{"formula": "monoclinic titanium oxide Ti5O", "sg": "C2/c, monoclinic", "case": "(21-1) surface", "xc": "r²SCAN", "specific surface energy [J m-2]": 2.29}
{"formula": "ZrAl2", "sg": "Fd-3m", "case": "(211) surface", "xc": "r²SCAN", "specific surface energy [J m-2]": 1.77}
{"formula": "rhombohedral tin telluride Sn3Te4", "sg": "R-3m, rhombohedral", "xc": "optB86b-vdW", "mass density [g cm⁻³]": 6.43, "energy above the lowest-energy combination of other phases [meV per atom]": 23, "density of states at the Fermi level [per eV per atom]": 0.55}
{"formula": "monoclinic Ag2HgGeS4", "sg": "Pc, monoclinic", "case": "(100) surface", "xc": "r²SCAN", "specific surface energy [J m-2]": 0.33}
{"formula": "cubic nickel titanium silicide Ni2TiSi", "sg": "Fm-3m, cubic", "xc": "r²SCAN", "magnetization M [μ_B/atom]": 0.00}
{"formula": "tetragonal Ag2MgSiS4", "sg": "I-42m, tetragonal", "xc": "r²SCAN", "E_form [eV atom⁻¹]": -0.76}
{"formula": "orthorhombic silver metasilicate", "sg": "P2_12_12_1, orthorhombic", "xc": "an optimally tuned hybrid with spin-orbit coupling", "calculated band gap [eV]": 3.19}
{"formula": "monoclinic barium calcium tantalum oxide Ba5CaTa36O96", "sg": "C2, monoclinic", "xc": "HSE", "calculated band gap [eV]": 3.82}
{"formula": "cubic Sr-Mg-Cu compound SrMgCu4", "sg": "F-43m, cubic", "case": "(110) surface", "xc": "r²SCAN", "workfunction [eV]": 3.25}
{"formula": "trigonal BaSiTeO6", "sg": "P312, trigonal", "case": "neutral point defect V_O, O-rich conditions", "xc": "r²SCAN", "ΔEf [eV]": 2.79}
{"formula": "tetragonal ordered W0.8Mo0.2", "sg": "I4/m, tetragonal", "case": "(310) surface", "xc": "r²SCAN", "remark": "on (310), with the saddle 0.24 eV below the gas", "DFT-r2SCAN reaction barrier for H2O dissociation starting from the free molecule and clean surface [eV]": 0.00}
{"formula": "orthorhombic Dy2SbSe", "sg": "Pmmn, orthorhombic", "xc": "r2SCAN+rVV10", "bulk modulus K [GPa]": 77}
{"formula": "cubic Hf-Rh-Ga compound Hf6Rh7Ga16", "sg": "Fm-3m, cubic", "case": "(111) surface", "xc": "r²SCAN", "specific surface energy [J m-2]": 1.56}
{"formula": "orthorhombic molybdenum nitride Mo4N3", "sg": "Imm2, orthorhombic", "case": "dilute Ge dopant", "xc": "r²SCAN", "dilute heat of solution of Ge [eV]": 2.58, "enthalpy of solution of Ge at saturation [eV]": 3.20, "misfit volume of Ge [Å³]": 0.7}
{"formula": "rhombohedral scandium indium telluride ScInTe2", "sg": "R-3m, rhombohedral", "xc": "r2SCANh", "mass density [g cm⁻³]": 5.57, "energy above the lowest-energy combination of other phases [meV per atom]": 31}
{"formula": "Y4AlN3", "sg": "P63/mmc", "xc": "r²SCAN", "volume per atom [Å^3/atom]": 17.5}